Calculated properties

Task: estimate the LAK result for ScBi2O4Br (P4/mmm).
Answer: effective mass of electrons 0.28 m0

Q: What does DFT-LDA give for Pb7S2SeTe4 (#160) (remark: doubtful: the gap is so narrow that the bands may be inverted)?
A: The effective mass of electrons is 0.11 m0.

Task: estimate the r²SCAN result for MgCd2Zn3O6 (#146).
Answer: effective mass of electrons 0.19 m0

Q: What does r²SCAN give for Y2CuAgSe4 (#8)?
A: The effective mass of electrons is 0.91 m0.